Computed values

At the r2SCAN meta-GGA level, Ba2Cu2Zn3 [C2/m] (remark: metallic, and in good metals electrons carry most of the heat) shows a bulk modulus divided by modulus of rigidity of 2.84, a longitudinal sound velocity of 3.31 km s⁻¹, a transverse acoustic velocity of 1.62 km s⁻¹, an average speed of sound of 1.82 km s⁻¹, a θD of 191 K and a minimum lattice thermal conductivity of 0.45 W/(m·K).